Formula; Symmetry; System; Theory; Remark; Result
trigonal Pt3Te8(10-12); P-3m1, no. 164; -; DFT (r2SCAN); -; surface energy 0.29 J/m2
rhombohedral Cs3BO3; R-3c, no. 167; -; DFT (r2SCAN); -; "shear modulus 6 GPa; Young's modulus 18 GPa"
3R-MoS2; R3m; (11-20) surface; the study of adsorption in HSE06+D4 (starting from r²SCAN's structures); -; adsorption energy of H by HSE06+D4 -0.78 eV
ZrRu3Al2; P-3m1; -; SCAN; -; formation energy -0.80 eV/atom
orthorhombic GaTi4ZrHfCsSi9Te2; Pmmm, no. 47; -; r²SCAN+rVV10; -; "mean surface energy of the equilibrium shape 0.58 J/m²; share of the equilibrium shape on its main form of face 74 %; flatness of the equilibrium shape 5.36; elongation of the equilibrium shape 1; sphericity of the equilibrium shape 0.59; formation energy of a 5 nm particle -0.559 eV per atom"
monoclinic Ga4Na3KTe8(11-1); P21, no. 4; against: water; G0W0@r²SCAN, with the vacuum from r²SCAN; "from the mean of two faces 1.2 eV apart; about 0.3 eV more on a face of like energy"; "ionisation energy by G0W0 6.12 eV; electron affinity by G0W0 3.38 eV"
tetragonal Hf2GeSiO8; I-4, no. 82; -; r²SCAN, of the electrons alone, at long wavelengths; -; "refractive index 2.043; birefringence 0.036"
Ta4MnSi3; I4/mcm; (112) surface; DFT (r2SCAN); -; surface energy 2.46 J/m2
hexagonal Mo3TiHf2C6(11-20); P63/mcm, no. 193; -; DFT (r2SCAN); -; surface energy 2.90 J/m2
orthorhombic HfMnCaO4; Pmc21, no. 26; -; r²SCAN+U; -; net magnetic moment 0.00 μB/atom
PrPd2Ga2; P4/nmm; -; DFT (r2SCAN); 4f moments left out; net magnetic moment 0.00 μB/atom
monoclinic V12Li5O30; P2/m, no. 10; -; DFT (r2SCAN); the magnetic order is undecided; net magnetic moment 0.09 μB/atom
triclinic TaSnS3; P1, no. 1; -; r²SCAN+rVV10; -; "largest atomic moment 0.26 μB; magnetisation 0.00 T; size of the spin polarisation at Fermi level 0.00 %; lead of parallel spins over the best other order -11 meV per magnetic atom"
Hf2Au; P63/mmc; (10-10) surface; DFT (r2SCAN); -; work function 4.22 eV
monoclinic TlCd2O5B(100); C2/m, no. 12; -; DFT (r2SCAN); -; surface energy 1.50 J/m2
AcScS3; Pnma; -; r²SCAN+rVV10; -; formation energy -2.45 eV/atom
cubic Sc2MgO4; Fd-3m, no. 227; -; DFT (PBEsol); -; bulk modulus 153 GPa
IrGa; P213; (100) surface; DFT (r2SCAN); -; surface energy 1.72 J/m2
rhombohedral Zr2Hf2SrLi6N8; R-3m, no. 166; neutral nitrogen vacancy (V_N), μ_N at the N-rich limit; DFT (r2SCAN); -; formation energy 3.76 eV
AgSbSe2; Pnma; -; r²SCAN+D4, with faces that a learned potential relaxed and DFT didn't; -; formation energy of a 5 nm particle, from slabs that a learned potential relaxed and DFT didn't -0.132 eV per atom
NaTi3N4; R-3m; -; DFT (r2SCAN); -; "density 4.48 g/cm³; energy above competing phases 11 meV/atom; cohesive energy 5.88 eV/atom; states at Fermi level 0.28 per eV per atom"
tetragonal Ga8In7SbP16; I-42m, no. 121; -; r²SCANh; -; "computed band gap with spin-orbit coupling 0.57 eV; density 4.45 g/cm³; energy above competing phases 94 meV/atom"
kyawthuite (BiSbO4); C2/c, no. 15; -; hybrid DFT (HSE06); -; computed band gap 4.29 eV
CsY4SnS4; R-3m; -; DFT (r2SCAN); -; formation energy -1.90 eV/atom